Simulation summary

Al(iPr-amd)I2 adsorbed on Al/Cu-terminated θ-CuAl2(101), iPr-amd: N,N'-diisopropylacetamidinate by rev-vdW-DF2 (remark: some starts fell apart, so it may be short-lived) -> zero-point energy change on adsorption 0.03 eV, net Bader charge on the adsorbate -0.43 e, work function change on adsorption (one adsorbate per 1.88 nm²) -0.44 eV, highest harmonic wavenumber of the adsorbate 3118 cm-1